Within r2SCAN meta-GGA, FeNi3B2 in Fmm2 is found to have a magnetic moment per atom of 0.51 μ_B/atom.
Within r2SCAN meta-GGA, rhombohedral BeSnB$_{2}$O$_{6}$ in R$\bar{3}$, #148 is found to have a magnetic moment per atom of 0.00 μ_B/atom.
Within r2SCAN meta-GGA, tetragonal BeFe$_{4}$Si$_{4}$ in I4mm, #107 (remark: the magnetic order is undecided) is found to have a magnetic moment per atom of 0.00 μ_B/atom.
EuDy2S4 in Pnma was studied in r2SCAN meta-GGA (remark: 4f moments left out), where its magnetic moment per atom equals 0.00 μ_B/atom.
Within r2SCAN meta-GGA, monoclinic Sr$_{2}$TlSbO$_{6}$ in P2$_{1}$/c, #14 is found to have a magnetic moment per atom of 0.00 μ_B/atom.
CsKLiAlF6 in F-43m was studied in r2SCAN meta-GGA, where its magnetic moment per atom equals 0.00 μ_B/atom.
Within r2SCAN meta-GGA, ThMnNi4 in Cccm is found to have a magnetic moment per atom of 0.78 μ_B/atom.
Within HSE06 hybrid DFT, Ba4FeO5 in Pmmm is found to have a magnetic moment per atom of 0.00 μ_B/atom.
monoclinic hafnium selenite (Hf(SeO$_{3}$)$_{2}$) in P2$_{1}$/c, #14 was studied in r2SCAN+rVV10, where its magnetic moment per atom equals 0.00 μ_B/atom.
Cs2Li3Mn3O8 in F222 was studied in r2SCAN+U (remark: the magnetic order is undecided), where its magnetic moment per atom equals 0.12 μ_B/atom.
Within r2SCAN+D4, triclinic SiOCl$_{2}$ in P$\bar{1}$, #2 is found to have a magnetic moment per atom of 0.00 μ_B/atom.
KAlSi in Pnma was studied in LAK, where its magnetic moment per atom equals 0.00 μ_B/atom.